* HfIr3 (110) (Pm-3m)/SrGd2O4 (001) (Pnma) contact: r2SCAN+rVV10 with HSE06 band edges (remark: this method failed a lab check: a barrier's change between two metals on one substrate; 4f levels left out) n-SBH 1.98 eV, p-SBH 3.11 eV
* 1L-SnS supported on ZrN (100): r2SCAN+rVV10 with HSE06 band edges (remark: this method failed a lab check: a barrier's change between two contacts, against spectra) n-SBH 0.186 eV, p-SBH 1.952 eV
* Sc3CoC4 contact to Si (111): r2SCAN with HSE06 band edges (remark: this method failed its lab check) n-SBH 0.47 eV, p-SBH 0.65 eV
* film of a-Ca2Sc2O5 on 4H-SiC: r2SCAN with hybrid band edges (remark: a learned potential made the glass; this method failed a lab check: barrier for electrons) conduction band offset (barrier for electrons) 0.27 eV